Simulation summary

We ran r2SCAN meta-GGA on a vanadium-on-Ti substitution in TiN [#225] and found that its QTAIM atomic charge q(V) is 1.58 e, its atomic magnetic moment of vanadium is 1.54 μB, its Ω_rel is -0.8 Å³ and its closest V-N contact is 2.12 Å.
We ran r2SCAN meta-GGA on the vanadium interstitial in CoSi2 [#225] and found that its QTAIM atomic charge q(V) is 0.98 e, its atomic magnetic moment of vanadium is 0 μB, its Ω_rel is 8.5 Å³, its closest V-Si contact is 2.44 Å and its closest V-Co contact is 2.62 Å.